Calculated properties

[r2SCAN] chromium cobalt boride (Cr3CoB3) (space group Cmcm): shortest B–B bond length = 1.77 Å, minimum cobalt–boron bond distance d_min = 1.98 Å, minimum chromium–boron bond distance d_min = 2.15 Å
[r²SCAN+rVV10] cesium potassium silver bromide (Cs2KAg2Br7) (space group I4/mmm): minimum silver–bromine bond distance d_min = 2.64 Å, minimum cesium–bromine bond distance d_min = 3.58 Å, minimum potassium–bromine bond distance d_min = 3.62 Å
[r2SCAN] intermetallic LaMg2Ni3 (space group P6/mmm): minimum lanthanum–nickel bond distance d_min = 2.65 Å, minimum magnesium–nickel bond distance d_min = 2.68 Å
[r2SCAN] copper gold germanide (Cu2Au6Ge) (space group C2/m): minimum gold–germanium bond distance d_min = 2.68 Å, minimum copper–gold bond distance d_min = 2.72 Å
[r²SCAN+rVV10] Ba4SiSb4 (space group P42/nmc): minimum silicon–antimony bond distance d_min = 2.64 Å, minimum barium–silicon bond distance d_min = 3.43 Å
[r2SCAN] lanthanum technetium aluminum boride (LaTc2Al2B) (space group P4/mmm): minimum technetium–boron bond distance d_min = 2.14 Å, minimum technetium–aluminum bond distance d_min = 2.58 Å, minimum lanthanum–boron bond distance d_min = 2.85 Å
[r²SCAN+rVV10] potassium uranium plutonium sulfide (K3U2PuS6) (space group C2/m): minimum uranium–sulfur bond distance d_min = 2.81 Å, minimum plutonium–sulfur bond distance d_min = 2.84 Å, minimum potassium–sulfur bond distance d_min = 3.18 Å
[r2SCAN] intermetallic Zr2Pt9In (space group P4/mmm): minimum zirconium–platinum bond distance d_min = 2.80 Å, shortest Pt–Pt bond length = 2.82 Å, minimum platinum–indium bond distance d_min = 2.84 Å
[r2SCAN] barium lanthanum rhodium oxide (Ba2LaRhO6) (space group Fm-3m): minimum rhodium–oxygen bond distance d_min = 1.95 Å, minimum lanthanum–oxygen bond distance d_min = 2.33 Å, minimum barium–oxygen bond distance d_min = 3.03 Å
[r2SCAN] intermetallic Sr3Au4Sn7 (space group C2/m): minimum gold–tin bond distance d_min = 2.74 Å, minimum strontium–tin bond distance d_min = 3.39 Å, minimum strontium–gold bond distance d_min = 3.41 Å
[r2SCAN] full-Heusler Co2FeGe: minimum cobalt–iron bond distance d_min = 2.47 Å, minimum cobalt–germanium bond distance d_min = 2.47 Å
[r2SCAN] intermetallic Tm5NiPb3 (space group P63/mcm): minimum thulium–nickel bond distance d_min = 2.68 Å, minimum thulium–lead bond distance d_min = 3.12 Å
[r2SCAN] intermetallic CaIrZn11 (space group C2/m): shortest Zn–Zn bond length = 2.54 Å, minimum iridium–zinc bond distance d_min = 2.55 Å, minimum calcium–zinc bond distance d_min = 3.13 Å
[r²SCAN+rVV10] rubidium thallium barium bromide (Rb2TlBaBr5) (space group Cmc21): minimum thallium–bromine bond distance d_min = 3.09 Å, minimum barium–bromine bond distance d_min = 3.13 Å, minimum rubidium–bromine bond distance d_min = 3.37 Å
[r2SCAN] titanium molybdenum germanide (Ti2MoGe) (space group P4/mmm): minimum titanium–molybdenum bond distance d_min = 2.73 Å, minimum titanium–germanium bond distance d_min = 2.74 Å
[r2SCAN] intermetallic YRuAl (space group Pnma): minimum ruthenium–aluminum bond distance d_min = 2.59 Å, minimum yttrium–ruthenium bond distance d_min = 2.84 Å
[r2SCAN] intermetallic AuInGa2 (space group R3m): minimum gold–gallium bond distance d_min = 2.67 Å, minimum gold–indium bond distance d_min = 2.84 Å
[r2SCAN] lithium osmium oxide (Li5OsO6) (space group C2/m): minimum osmium–oxygen bond distance d_min = 1.84 Å, minimum lithium–oxygen bond distance d_min = 2.04 Å
[r2SCAN] intermetallic Ti2Sn (space group P63/mmc): minimum titanium–tin bond distance d_min = 2.73 Å, shortest Ti–Ti bond length = 2.81 Å
[r2SCAN] intermetallic Sc2ZrRu3 (space group P-3m1): minimum scandium–ruthenium bond distance d_min = 2.77 Å, minimum zirconium–ruthenium bond distance d_min = 2.78 Å
[r²SCAN+rVV10] Sr2SnAsP (space group P21/m): minimum tin–phosphorus bond distance d_min = 2.62 Å, minimum tin–arsenic bond distance d_min = 2.71 Å, minimum strontium–phosphorus bond distance d_min = 2.92 Å
[r²SCAN+rVV10] ordered LaAs0.75P0.25 (space group Cmmm): minimum lanthanum–phosphorus bond distance d_min = 3.05 Å, minimum lanthanum–arsenic bond distance d_min = 3.07 Å
[r2SCAN] barium calcium nickel germanide (BaCaNi3Ge2) (space group Pmma): minimum nickel–germanium bond distance d_min = 2.30 Å, minimum calcium–nickel bond distance d_min = 2.75 Å, minimum barium–germanium bond distance d_min = 3.29 Å
[r2SCAN] Cu2ZnGeTe2S2 (space group Fmm2): minimum copper–sulfur bond distance d_min = 2.30 Å, minimum germanium–sulfur bond distance d_min = 2.33 Å, minimum zinc–sulfur bond distance d_min = 2.43 Å, minimum copper–tellurium bond distance d_min = 2.56 Å
[r2SCAN] ZrAuGe2 (space group I4/mmm): shortest Au–Au bond length = 2.77 Å, shortest Ge–Ge bond length = 2.77 Å, minimum gold–germanium bond distance d_min = 2.78 Å, minimum zirconium–germanium bond distance d_min = 2.83 Å
[r2SCAN] intermetallic SrMgAu (space group Pnma): minimum magnesium–gold bond distance d_min = 2.83 Å, minimum strontium–gold bond distance d_min = 3.25 Å
[r2SCAN] NaAlGe2O6 (space group C2/c): minimum germanium–oxygen bond distance d_min = 1.72 Å, minimum aluminum–oxygen bond distance d_min = 1.74 Å, minimum sodium–oxygen bond distance d_min = 2.26 Å
[r2SCAN] Sc2MgCSb (space group P4/mmm): minimum magnesium–carbon bond distance d_min = 2.17 Å, minimum scandium–carbon bond distance d_min = 2.28 Å, minimum scandium–antimony bond distance d_min = 3.15 Å
[r2SCAN] Cu2InSe2S (space group Cc): minimum copper–sulfur bond distance d_min = 2.25 Å, minimum copper–selenium bond distance d_min = 2.38 Å, minimum indium–sulfur bond distance d_min = 2.48 Å
[r²SCAN+U] strontium copper iron oxide (Sr2CuFeO6) (space group P4/mmm): minimum iron–oxygen bond distance d_min = 1.90 Å, minimum copper–oxygen bond distance d_min = 1.92 Å, minimum strontium–oxygen bond distance d_min = 2.67 Å
[r2SCAN] Sc6BiAs2S3 (space group C2/m): minimum scandium–sulfur bond distance d_min = 2.57 Å, minimum scandium–arsenic bond distance d_min = 2.69 Å, minimum scandium–bismuth bond distance d_min = 2.87 Å
[r2SCAN] intermetallic Mg2CuGa (space group P21/m): minimum copper–gallium bond distance d_min = 2.49 Å, minimum magnesium–copper bond distance d_min = 2.70 Å